Computed values

ZnLi$_6$O$_4$ (space group P4$_2$/nmc) / r2SCAN / electron density of states mass 0.61 m_e / effective density of conduction states at 300 K 1.2e+19 per cm³ / distance to the next conduction band 1.20 eV / hole mass 3.5 m_e / hole density of states mass 3.9 m_e / effective density of valence states at 300 K 2e+20 per cm³
ThCs$_2$I$_4$Br$_2$ (space group C2/m) / r2SCAN+rVV10 / electron density of states mass 5.4 m_e / effective density of conduction states at 300 K 3.1e+20 per cm³ / distance to the next conduction band 0.00 eV / hole mass 2.4 m_e / hole density of states mass 5.4 m_e / effective density of valence states at 300 K 3.1e+20 per cm³
SmPm$_4$N$_5$ (space group I4) / r2SCAN / electron density of states mass 0.20 m_e / effective density of conduction states at 300 K 2.3e+18 per cm³ / distance to the next conduction band 1.31 eV / hole mass 0.54 m_e / hole density of states mass 1.2 m_e / effective density of valence states at 300 K 3.5e+19 per cm³
PuLi$_5$O$_6$ (space group C2/m) / r2SCAN / electron density of states mass 3.0 m_e / effective density of conduction states at 300 K 1.3e+20 per cm³ / distance to the next conduction band of its spin 0.15 eV / distance to the conduction bottom of the other spin 0.15 eV / hole mass 2.0 m_e / hole density of states mass 2.7 m_e
RhK$_2$H$_2$F$_8$ (space group P2$_1$/c) / r2SCAN / electron density of states mass 17 m_e / effective density of conduction states at 300 K 1.8e+21 per cm³ / distance to the next conduction band of its spin 0.00 eV / distance to the conduction bottom of the other spin 1.90 eV / hole mass 36 m_e / hole density of states mass 11 m_e
ScB$_3$F$_{12}$ (space group P6$_3$/m) / r2SCAN / electron density of states mass 17 m_e / effective density of conduction states at 300 K 1.7e+21 per cm³ / distance to the next conduction band 0.00 eV / hole density of states mass 49 m_e / effective density of valence states at 300 K 8.6e+21 per cm³ / distance to the next valence band 0.00 eV
CdSnAsP (space group I212121) / r2SCAN+rVV10 / electron density of states mass 0.041 m_e / effective density of conduction states at 300 K 2.1e+17 per cm³ / distance to the next conduction band 1.15 eV / hole mass 0.36 m_e / hole density of states mass 0.50 m_e / effective density of valence states at 300 K 8.9e+18 per cm³
HgCu$_2$SiSeS$_3$ (space group Cm) / r2SCAN / electron density of states mass 0.17 m_e / effective density of conduction states at 300 K 1.7e+18 per cm³ / distance to the next conduction band 1.57 eV / hole mass 0.90 m_e / hole density of states mass 1.8 m_e / effective density of valence states at 300 K 5.9e+19 per cm³
Pu$_3$NpK$_3$S$_8$ (space group R$\bar{3}$m) / r2SCAN+rVV10 / electron density of states mass 6.9 m_e / effective density of conduction states at 300 K 4.5e+20 per cm³ / distance to the next conduction band of its spin 0.03 eV / distance to the conduction bottom of the other spin 0.90 eV / hole mass 2.4 m_e / hole density of states mass 2.0 m_e
Li$_2$O$_2$Br$_2$ (space group C2/m) / r2SCAN+rVV10 / electron density of states mass 11 m_e / effective density of conduction states at 300 K 9.6e+20 per cm³ / distance to the next conduction band of its spin 0.17 eV / hole mass 0.98 m_e / hole density of states mass 8.4 m_e / effective density of valence states at 300 K 6.1e+20 per cm³
SrGdCuTeSe2 (space group Cmcm) / r2SCAN+rVV10 / electron density of states mass 0.94 m_e / effective density of conduction states at 300 K 2.3e+19 per cm³ / distance to the next conduction band of its spin 0.23 eV / hole mass 0.60 m_e / hole density of states mass 1.1 m_e / effective density of valence states at 300 K 3.1e+19 per cm³
UCs$_6$O$_6$ (space group R$\bar{3}$) / r2SCAN+rVV10 / electron density of states mass 17 m_e / effective density of conduction states at 300 K 1.7e+21 per cm³ / distance to the next conduction band 0.13 eV / hole mass 2.6 m_e / hole density of states mass 7.7 m_e / effective density of valence states at 300 K 5.3e+20 per cm³